Simulation summary

Task: estimate the DFT-PBE result for the Zn2SO (010) surface (Cm) (10.4 Å thick film).
Answer: conduction band minimum below the vacuum level 4.14 eV

Q: What does DFT-PBE give for the CaMgF4 (010) surface (Cmmm) (14.3 Å thick film)?
A: The conduction band minimum below the vacuum level is 2.46 eV.

Task: estimate the DFT-PBEsol result for the (10-10) surface of CdZn2Se3 (P63mc) (7.1 Å film).
Answer: conduction band minimum below the vacuum level 4.09 eV

Task: estimate the DFT (LDA) result for the Na3AsSe4 (100) surface (P-421c) (18.6 Å thick film).
Answer: conduction band minimum below the vacuum level 5.03 eV

Q: What does PBE+D4 give for the ordered K0.5Na0.5I (11-20) surface (R-3m) (4.7 Å thick film)?
A: The conduction band minimum below the vacuum level is 1.98 eV.

Q: What does PBE0@PBE give for a sheet of InGa5Te6 (Cm) (2 layers)?
A: The conduction band minimum below the vacuum level is 3.40 eV.

Q: What does DFT-PBE give for the Zn5S2Se2Te (100) surface (Imm2) (8.0 Å thick film)?
A: The conduction band minimum below the vacuum level is 3.27 eV.

Task: estimate the DFT (r2SCAN) result for a nanosheet of HfPtS2Se2 (Pm) (2-layer-thick film) (remark: doubtful).
Answer: conduction band minimum below the vacuum level 5.58 eV

Task: estimate the PBEsol+D3 result for a nanosheet of In2PBr (Pmn21) (2-layer-thick film).
Answer: conduction band minimum below the vacuum level 5.12 eV

Task: estimate the HSE06@PBE result for a sheet of HfZrS4 (C2/m) (2 layers).
Answer: conduction band minimum below the vacuum level 4.85 eV

Task: estimate the PBE+D3(BJ) result for a nanosheet of 3R-tungsten disulfide (1-layer).
Answer: conduction band minimum below the vacuum level 3.77 eV

Q: What does DFT-PBEsol give for the wurtzite aluminum phosphide (10-10) surface (P63mc) (6.7 Å thick film)?
A: The conduction band minimum below the vacuum level is 4.03 eV.

Task: estimate the DFT (LDA) result for the (010) surface of AlBN2 (Pmc21) (10.0 Å film).
Answer: conduction band minimum below the vacuum level 3.37 eV

Q: What does HSEsol give for the (001) surface of SiGe (Pmma) (11.1 Å film, hydrogen-capped)?
A: The conduction band minimum below the vacuum level is 3.43 eV.

Q: What does HSE06@PBE give for a nanosheet of SnPtS4 (P2/m) (3-layer-thick film)?
A: The conduction band minimum below the vacuum level is 4.69 eV.

Q: What does HSE06@PBE give for the Cd2ZnS2Se (100) surface (Imm2) (6.1 Å thick film)?
A: The conduction band minimum below the vacuum level is 3.71 eV.